First-principles data

TaW3S2Se6 in P-6m2, neutral S antisite on the Se site (site 2 of 3), calculated in a cell of 48 atoms | optPBE-vdW | density of states within about 0.4 eV of the Fermi energy 0.185 states/eV per atom
Mn2NiAl3 in P4/mmm | SevenNet-0 (machine-learned potential) | V/N 12.9 Å3/atom
RbAgHgTe2 in C2/m | DFT-PBEsol | ΔEf -0.42 eV/atom
orthorhombic tungsten diphosphide | DFT-r2SCAN | density of states within about 0.2 eV of the Fermi energy 0.168 states/eV per atom
AgInSe2 in R-3m, C substituting for Se, 3.85% C | optPBE-vdW | calculated energy separation between the highest filled and lowest empty states 0.000 eV
Sr2LaRh4Sb3 in P-4m2, neutral vacancy on the Sr sublattice, calculated in a cell of 30 atoms | optB88-vdW | density of states within about 0.4 eV of the Fermi energy 0.654 states/eV per atom
AgGa2S3I in Cm, S-site P (next to 2 Ag and 2 Ga), 1 out of 15 | DFT (LDA) (remark: doubtful) | calculated maximum gap around the Fermi energy 0.386 eV
Bi2Sb4STe8 in Cm | PET-MAD-S 1.6 (machine-learned potential) (remark: doubtful: it includes the strain energy of another functional's geometry) | ΔEf -0.20 eV/atom